Simulation summary

Mg2Cd3S5 (R-3m) was studied in DFT-PBEsol, where its lowest optical phonon at the zone centre (negative if imaginary) equals 52.52 cm⁻¹, its mean electronic relative permittivity equals 7.550 and its long-wavelength refractive index (mean over directions) equals 2.748.

Within DFT-PBEsol, hexagonal LiO (P63/mmc) (-1% biaxial strain in the (11-20) plane) is found to have a lowest optical phonon at the zone centre (negative if imaginary) of 132.3 cm⁻¹, a mean electronic relative permittivity of 3.177 and a long-wavelength refractive index (mean over directions) of 1.782.

Within SevenNet-l3i5 (machine-learned potential), PtIrGe (No. 189) is found to have a lowest optical phonon at the zone centre (negative if imaginary) of 44.25 cm⁻¹.

Within DFT-r2SCAN, Al2GaN3 (No. 119) is found to have a lowest optical phonon at the zone centre (negative if imaginary) of 227.6 cm⁻¹, a mean lattice thermal conductivity at 300 K of 132.5 W/(m K), a lattice thermal conductivity across the c axis at 300 K of 156.5 W/(m K) and a mean lattice thermal conductivity at 300 K with a single isotope of each element of 139.1 W/(m K).

AlGa4In2Sb7 (No. 44) was studied in DFT-PBEsol, where its lowest optical phonon at the zone centre (negative if imaginary) equals 30.20 cm⁻¹.

ZrTiS3Se (No. 8) was studied in rVV10, where its lowest optical phonon at the zone centre (negative if imaginary) equals -47.05 cm⁻¹.

Within DFT-PBEsol, In2Al2N3As (Pm) (-3% biaxial strain in the (001) plane) is found to have a lowest optical phonon at the zone centre (negative if imaginary) of 52.81 cm⁻¹.

L12 PtFe3 (No. 221) (under biaxial strain of -2.4% in the (110) plane) was studied in MEAM (force field), where its lowest optical phonon at the zone centre (negative if imaginary) equals 141.0 cm⁻¹.

NiPdZrGe (No. 216) was studied in HSEsol, where its lowest optical phonon at the zone centre (negative if imaginary) equals 77.78 cm⁻¹.

ZrSi2 (No. 63) (uniaxially strained by +1.5% along [100]) was studied in DFT-HSE06, where its lowest optical phonon at the zone centre (negative if imaginary) equals 154.8 cm⁻¹.

ordered Ta0.375Nb0.625 (No. 123) was studied in DFT-PBEsol, where its lowest optical phonon at the zone centre (negative if imaginary) equals 30.82 cm⁻¹, its resistivity from phonons at 300 K (in the basal plane) equals 17.23 μΩ cm, its resistivity from phonons at 300 K (along c) equals 18.45 μΩ cm, its electron-phonon coupling constant λ equals 1.150 and its electrons' mean free path at 300 K equals 2.737 nm.

Cu4SrP2 (No. 166) was studied in DFT-PBEsol, where its lowest optical phonon at the zone centre (negative if imaginary) equals 83.90 cm⁻¹.